{"compound": "Al5Pt", "space_group": "C2/m", "method": "v2-sregTM", "density of states within about 0.2 eV of the Fermi level [states/eV per atom]": 0.330}
{"compound": "Fe2PbI6", "space_group": "C2/m", "method": "HSE", "largest spin moment on one atom [μB]": 3.677}
{"compound": "In4AsSb3", "space_group": "R3m", "method": "GGA-PBEsol", "remark": "without LO-TO splitting", "highest zone-center phonon [cm⁻¹]": 203}
{"compound": "Pd2LaSi", "space_group": "R-3m", "system": "in the LaPd2Ga lattice", "method": "GGA-PBEsol", "remark": "without LO-TO splitting", "highest zone-center phonon [cm⁻¹]": 259}
{"compound": "WV2S2Se4", "space_group": "Cm", "system": "on the lattice of WMo2S2Se4", "method": "LDA", "magnetic moment [μB per atom]": 0.00}
{"compound": "VYOSe2", "space_group": "C2/m", "method": "HSE", "volume [Å³ per atom]": 17.9}
{"compound": "TiGeO4", "space_group": "I-4m2", "system": "-3.6% biaxial strain in the (110) plane", "method": "r²SCAN+D3(BJ)", "calculated smallest direct gap [eV]": 2.939}
{"compound": "BaSrIrNiO6", "space_group": "F-43m", "method": "rMGGAC", "largest spin moment on one atom [μB]": 1.778}
{"compound": "SrPd4In", "space_group": "F-43m", "method": "PET-OMat-S (machine-learned potential)", "lowest optical phonon at the zone centre (negative if imaginary) [cm⁻¹]": 47.55}
{"compound": "MnMgC2O6", "space_group": "R-3", "method": "HSE", "calculated band gap [eV]": 5.55}
{"compound": "W3Ta2HfC6", "space_group": "P4/mmm", "method": "r²SCAN+D3(BJ)-ATM", "volume [Å³ per atom]": 10.8}
{"compound": "TaZrY2As2", "space_group": "Immm", "method": "HSE12", "calculated band gap [eV]": 0.00}
{"compound": "K2HfH6", "space_group": "P-62m", "system": "+0.5% biaxial strain in the (0001) plane", "method": "r²SCAN", "static dielectric constant": 7.0}
{"compound": "Al4Co3Sc", "space_group": "Im-3m", "method": "GGA-PBEsol", "Poisson's ratio (Hill average)": 0.340}
{"compound": "hexagonal Pd2Ge", "space_group": "P-62m", "system": "+5.4% shear strain between [0001] and [11-20]", "method": "SevenNet-l3i5 (machine-learned potential)", "remark": "without LO-TO splitting", "highest zone-center phonon [cm⁻¹]": 225}
{"compound": "CaCu2SiSe4", "space_group": "I-42m", "method": "GGA-PBEsol", "bulk modulus [GPa]": 56}
{"compound": "Mo2AgLaO8", "space_group": "I-4", "system": "under 5 GPa pressure", "method": "MACE-MPA-0 (machine-learned potential)", "volume [Å³ per atom]": 13.7}
{"compound": "ZnAuLaSb2", "space_group": "P3m1", "method": "HSE", "remark": "without LO-TO splitting", "highest zone-center phonon [cm⁻¹]": 178}
{"compound": "AlCu2", "space_group": "Cmc21", "method": "LAK", "density of states within about 0.2 eV of the Fermi level [states/eV per atom]": 0.285}
{"compound": "Al2Ga2InP5", "space_group": "Cm", "method": "GGA-PBEsol", "remark": "without LO-TO splitting", "highest zone-center phonon [cm⁻¹]": 434}
{"compound": "VTa2CN2", "space_group": "Pm", "method": "GGA-PBEsol", "bulk modulus [GPa]": 293}
{"compound": "NiAs-type ScTe", "space_group": "P63/mmc", "system": "biaxially strained by +1% in the (11-20) plane", "method": "LDA", "remark": "without LO-TO splitting", "highest zone-center phonon [cm⁻¹]": 232}
{"compound": "Ta2Se", "space_group": "P4/nmm", "system": "-1.6% uniaxial strain along [110]", "method": "HSE06+D3(BJ)", "lowest optical phonon at the zone centre (negative if imaginary) [cm⁻¹]": 69.58}
{"compound": "ZnBa4O5", "space_group": "I4", "method": "MACE-MPA-0 (machine-learned potential)", "remark": "without LO-TO splitting", "highest zone-center phonon [cm⁻¹]": 436}